DFT results

## Pb2S2SeSn2Te in Pmm2, superlattice period 1 + 1
SCAN results
calculated band gap: 0.00 eV

## AsGePPb in Cm
DFT-PBEsol results
formation energy: 0.10 eV per atom